PBE run on Rb4ZnSb2 in R-3m finished: formation energy per atom = -0.4 eV atom⁻¹